Calculated properties

- Ga8Te5Se2S (space group Pm): HSE06+D3(BJ) (remark: doubtful: it includes the strain energy of another functional's geometry) energy of mixing ΔE_mix (reference states: Ga8Te5Se3 and Ga8Te5S3, both in space group Pm) 2.127 meV/atom